DFT results

Within PBEsol, Re$_{2}$Zr [P6$_{3}$/mmc, hexagonal] (r²SCAN geometry) is found to have a product ρλ of resistivity and mean free path (constant mean free path, along a) of 12.0 ×10⁻¹⁶ Ω m², a product ρλ of resistivity and mean free path (constant mean free path, along c) of 10.5 ×10⁻¹⁶ Ω m² and a product ρλ of resistivity and mean free path (constant mean free path, from the conductivity's mean over directions) of 11.5 ×10⁻¹⁶ Ω m². Within ωB97X-D3(BJ), gaseous TaHF2 (name: difluorohydridotantalum) (remark: a ground state's spin is unsure) is found to have a harmonic wavenumber (mode 1 of 6 in ascending order) of 142 cm-1, a harmonic wavenumber (mode 2 of 6 in ascending order) of 199 cm-1, a harmonic wavenumber (mode 3 of 6 in ascending order) of 559 cm-1, a harmonic wavenumber (mode 4 of 6 in ascending order) of 679 cm-1, a harmonic wavenumber (mode 5 of 6 in ascending order) of 680 cm-1 and a harmonic wavenumber (mode 6 of 6 in ascending order) of 1904 cm-1.